When ordered CaMg0.5Zn1.5 (R-3m, No. 166) is calculated with r2SCAN meta-GGA, the density is 3.877 g/cm³, the mean distance to the nearest neighbour is 2.988 Å, the lattice constant a is 5.684 Å, the lattice constant c is 13.80 Å and the mean distance from the Zn site to its 6 nearest neighbours is 2.837 Å.
When AgCdI3 (C2/m) is calculated with DFT (PBEsol), the density is 5.781 g/cm³, the mean distance to the nearest neighbour is 2.805 Å, the lattice constant a is 18.65 Å, the lattice constant b is 4.368 Å, the lattice constant c is 8.662 Å and the β of the conventional cell is 101.9 °.
We ran r2SCAN meta-GGA on Ba2CuO2I (R-3m, No. 166) and found that its density is 4.942 g/cm³, its mean distance to the nearest neighbour is 2.371 Å, its lattice constant a is 4.347 Å, its lattice constant c is 30.61 Å and its mean distance from the Cu site to its 2 nearest neighbours is 1.797 Å.
We ran r2SCAN meta-GGA on zinc blende GaN (F-43m, No. 216) (-1.2% equibiaxial strain in (110)) and found that its density is 6.218 g/cm³, its mean distance to the nearest neighbour is 1.932 Å, its shortest distance from N to its first shell of neighbours is 1.932 Å, its longest distance from N to its first shell of neighbours is 1.941 Å and its strain normal to the (110) plane is 0.699 %. Experimentally, unstrained GaN (zincblende, F-43m) has a density of 6.08 g/cm³.
When ScZr2N2 (Immm, No. 71) is calculated with r2SCAN meta-GGA, the density is 5.848 g/cm³, the mean distance to the nearest neighbour is 2.247 Å, the lattice constant a is 3.272 Å, the lattice constant b is 4.529 Å, the lattice constant c is 9.790 Å and the mean distance from the Zr site to its 4 nearest neighbours is 2.254 Å.
We ran r2SCAN meta-GGA on ZrAu2 (I4/mmm, No. 139) and found that its density is 14.33 g/cm³, its mean distance to the nearest neighbour is 2.912 Å, its lattice constant a is 3.577 Å, its lattice constant c is 8.788 Å and its mean distance from the Zr site to its 12 nearest neighbours is 3.035 Å. Experimentally, ZrAu2 (I4/mmm) has a = 3.53 Å (MoSi2 type).
When Zr2Pt2GaAs (I-42d, No. 122) is calculated with r2SCAN meta-GGA, the density is 10.07 g/cm³, the mean distance to the nearest neighbour is 2.657 Å, the lattice constant a is 6.172 Å, the lattice constant c is 12.42 Å and the mean distance from the As site to its 4 nearest neighbours is 2.680 Å.
We ran r2SCAN meta-GGA on HgSnF6 (R-3, No. 148) and found that its density is 5.911 g/cm³, its mean distance to the nearest neighbour is 2.016 Å and its mean distance from the Sn site to its 6 nearest neighbours is 1.976 Å.
When cubic CdS (F-43m, No. 216) (-0.5% axial strain in the [001] direction) is calculated with r2SCAN meta-GGA, the density is 4.715 g/cm³, the mean distance to the nearest neighbour is 2.547 Å, the shortest distance from Cd to its first shell of neighbours is 2.547 Å, the longest distance from Cd to its first shell of neighbours is 2.547 Å and the mean transverse strain is 0.212 %. In the lab, unstrained CdS (cubic, F-43m) shows a density of 4.82 g/cm³.
When Rb2AsI5 (I4mm, No. 107) is calculated with r2SCAN meta-GGA, the density is 3.887 g/cm³, the mean distance to the nearest neighbour is 3.075 Å, the lattice constant a is 8.595 Å, the lattice constant c is 10.18 Å and the mean distance from the I site to its first shell of neighbours is 2.823 Å.
We ran r2SCAN meta-GGA on ordered SrZnGe0.5Sn0.5 (P-6m2, No. 187) and found that its density is 5.212 g/cm³, its mean distance to the nearest neighbour is 2.857 Å, its lattice constant a is 4.481 Å, its lattice constant c is 9.113 Å and its mean distance from the Sr site to its 12 nearest neighbours is 3.448 Å.
We ran r2SCAN meta-GGA on ordered Ta0.5Nb0.5Co2Al3 (I4/mmm, No. 139) and found that its density is 7.151 g/cm³, its mean distance to the nearest neighbour is 2.510 Å, its lattice constant a is 4.007 Å, its lattice constant c is 19.42 Å and its mean distance from the Co site to its 8 nearest neighbours is 2.450 Å.
When Hg2GeTe4 (I-42m, No. 121) is calculated with HSE06 hybrid DFT, the density is 6.626 g/cm³, the mean distance to the nearest neighbour is 2.667 Å, the lattice constant a is 6.496 Å, the lattice constant c is 11.69 Å and the mean distance from the Hg site to its 4 nearest neighbours is 2.842 Å.
When Rb2AgIrCl6 (P-3m1, No. 164) is calculated with HSE06 hybrid DFT, the density is 3.782 g/cm³, the mean distance to the nearest neighbour is 2.611 Å, the lattice constant a is 7.110 Å, the lattice constant c is 6.856 Å and the mean distance from the Rb site to its 9 nearest neighbours is 3.512 Å.
We ran HSE06 hybrid DFT on Ba4SbTe2I (I4/mmm, No. 139) and found that its density is 4.914 g/cm³, its mean distance to the nearest neighbour is 3.467 Å, its lattice constant a is 7.059 Å, its lattice constant c is 14.29 Å and its mean distance from the I site to its 6 nearest neighbours is 3.615 Å.
When KNa3H2O2Cl2 (Pm) is calculated with r2SCAN meta-GGA, the density is 2.156 g/cm³, the mean distance to the nearest neighbour is 1.900 Å, the lattice constant a is 5.934 Å, the lattice constant b is 3.766 Å, the lattice constant c is 7.567 Å and the β of the conventional cell is 104.2 °.
When KYSe2 (P-3m1) is calculated with HSE06 hybrid DFT, the density is 4.024 g/cm³, the mean distance to the nearest neighbour is 3.001 Å, the lattice constant a is 4.160 Å, the lattice constant c is 7.872 Å and the mean distance from the K site to its 6 nearest neighbours is 3.355 Å.
When K2CdBr3Cl (Cm, No. 8) is calculated with HSE06 hybrid DFT, the density is 3.405 g/cm³, the mean distance to the nearest neighbour is 2.877 Å, the lattice constant a is 14.58 Å, the lattice constant b is 4.228 Å, the lattice constant c is 8.539 Å and the β of the conventional cell is 120.3 °.
We ran r2SCAN meta-GGA on LaYSiSe (R3m, No. 160) and found that its density is 5.073 g/cm³, its mean distance to the nearest neighbour is 2.960 Å, its lattice constant a is 4.248 Å, its lattice constant c is 21.04 Å and its mean distance from the Si site to its 6 nearest neighbours is 2.961 Å.
We ran r2SCAN meta-GGA on MgZn2Se3 (P-3m1, No. 164) and found that its density is 5.599 g/cm³, its mean distance to the nearest neighbour is 2.673 Å, its lattice constant a is 3.800 Å, its lattice constant c is 9.297 Å and its mean distance from the Se site to its 6 nearest neighbours is 2.686 Å.
We ran HSE06 hybrid DFT on Cs2MoBr5 (P4/mmm, No. 123) (remark: not the ground state) and found that its density is 3.849 g/cm³, its mean distance to the nearest neighbour is 2.909 Å, its lattice constant a is 7.906 Å, its lattice constant c is 5.254 Å and its mean distance from the Br site to its first shell of neighbours is 2.604 Å.
When ordered Ta0.5Nb0.5Co5 (C2/m, No. 12) is calculated with r2SCAN meta-GGA, the density is 10.23 g/cm³, the mean distance to the nearest neighbour is 2.458 Å, the lattice constant a is 7.124 Å, the lattice constant b is 7.147 Å, the lattice constant c is 5.785 Å and the β of the conventional cell is 107.9 °.
When BaSe2Te (Cc) is calculated with DFT (PBEsol), the density is 4.995 g/cm³, the mean distance to the nearest neighbour is 2.767 Å, the lattice constant a is 12.56 Å, the lattice constant b is 5.877 Å, the lattice constant c is 7.854 Å and the β of the conventional cell is 104.0 °.
When LaHfSbO6 (P312, No. 149) is calculated with r2SCAN meta-GGA, the density is 6.843 g/cm³, the mean distance to the nearest neighbour is 2.056 Å, the lattice constant a is 5.394 Å, the lattice constant c is 5.153 Å and the mean distance from the Hf site to its 6 nearest neighbours is 2.086 Å.